Calculated properties

MoOCl3(ads) → MoCl3(ads) + O(ads) on tetragonal MoSi2(110) (Mo/Si termination) / rev-vdW-DF2 (remark: this method puts whole depositions too far uphill) / ΔE of reaction with adsorbates at infinite separation 0.34 eV
the reaction SiClN(CH3)2* → SiN(CH3)2* + Cl* on Si-terminated tetragonal WSi2(112) / RPBE//rev-vdW-DF2 (remark: not checked against measurements) / ΔE of reaction with adsorbates at infinite separation -0.26 eV
(100)-(2×1) Si0.5Ge0.5 with one F on each dimer atom, etch step (*Ge)2(*SiF)GeF + F2(g) → (*Ge)2GeF2 + *SiF2 (F2 breaking the Ge-Si dimer bond), 1.22 nm² cell / rev-vdW-DF2//r2SCAN+rVV10 (remark: not checked against measurements; one random arrangement of the alloy) / reaction energy ΔE_r from the isolated reactants to the product -7.28 eV
amorphous SiO2 surface with an OH density of 4.1 nm⁻², reaction C4H11O3Si* + H* → Si(nBu)(OH)3 at a full inhibitor layer of butyltrihydroxysilane (bound by Si(nBu)(OH)3 + H* → SiC4H11O2* + H2O; 2.8 per nm²), 1.45 nm² cell / rev-vdW-DF2//r2SCAN+rVV10 (remark: r2SCAN+rVV10 missed its lab check on layers' densities and losses; one patch of a glass that a learned potential made; the slab has a lower form) / energy change of reaction, with the products still adsorbed 1.41 eV / ΔE_r (gaseous product desorbed) 2.75 eV / energy required to desorb the gaseous product 1.34 eV
splitting of surface-bound AlBr into adsorbed aluminum and bromine atoms on W(110) / r2SCAN+rVV10//rev-vdW-DF2 (remark: this method puts whole depositions too far uphill) / ΔE of reaction with adsorbates at infinite separation -0.40 eV
the reaction cyclo[CH(SiH2)CHCHCHCH]* → (Cp)* + SiH2* on Ru/Si-terminated CsCl-type RuSi(110) / rev-vdW-DF2 (remark: not checked against measurements) / ΔE of reaction with adsorbates at infinite separation 0.58 eV
clean TiN(100), reaction MoF6 → MoF5* + F* at a full inhibitor layer of bis(dimethylamino)dimethylsilane (bound by SiMe2(NMe2)2 → SiC4H12N* + C2H6N*; 1.1 per nm²), less one molecule per cell,, 1.78 nm² cell / r2SCAN+rVV10 (remark: not checked against measurements) / reaction energy before product desorption, relative to the separated reactants -7.47 eV
step in which adsorbed CH3C(CH)N and adsorbed O react to give adsorbed CH3C(C)N and adsorbed OH on Mo(321) / RPBE//rev-vdW-DF2 (remark: not checked against measurements) / ΔE of reaction with adsorbates at infinite separation 0.30 eV
splitting of chemisorbed CH3C(CH3)NCCH3 into adsorbed CH3C(CH2)NCCH3 and a hydrogen adatom on Al-terminated θ-CuAl2(001) / r2SCAN+rVV10//rev-vdW-DF2 (remark: not checked against measurements) / ΔE of reaction with adsorbates at infinite separation 0.24 eV
dissociation of adsorbed AlH(N(CH3)3) into adsorbed AlH and adsorbed N(CH3)3 on Ni(111) / rev-vdW-DF2 (remark: this method puts whole depositions too far uphill) / ΔE of reaction with adsorbates at infinite separation 0.18 eV
the reaction Al(EtCp)Cl2* → AlCl2* + (EtCp)* on Al/Ni-terminated NiAl(110) / optB88-vdW//rev-vdW-DF2 (remark: this method puts whole depositions too far uphill) / ΔE of reaction with adsorbates at infinite separation 0.27 eV
process Mo(NH3)F3(a) → Mo(NH2)(HF)F2(a) on a β-Mo2N(001) slab terminated by Mo/N / r2SCAN+rVV10//rev-vdW-DF2 (remark: this method puts whole depositions too far uphill) / ΔE of reaction with adsorbates at infinite separation 1.02 eV